{"compound": "C₁₁H₁₉NO₄", "space_group": "P1", "method": "r²SCAN+rVV10 shifted to the HSE06 gap", "index of refraction at 49° to the a-axis for a wavelength of 589 nm": 1.53, "principal index of refraction at λ = 589 nm with vibration direction 16° from c": 1.61, "index of refraction at 589 nm along a principal axis tilted 41° from b": 1.63}
{"compound": "Pd₃TiMg₂", "space_group": "P4/mmm", "method": "r2SCAN meta-GGA", "net spin moment [μB per atom]": 0.0}
{"compound": "InRhNiSc", "space_group": "F4̄3m", "method": "r2SCAN meta-GGA", "Ni magnetic moment [Bohr magnetons]": 0.39, "Rh magnetic moment [Bohr magnetons]": 0.22}
{"compound": "BaSr2Ge4", "space_group": "Immm", "method": "r2SCAN meta-GGA", "average Bader volume per Ba atom [Å^3]": 28.1, "average Bader volume per Sr atom [Å^3]": 21.6, "average Bader volume per Ge atom [Å^3]": 31.9}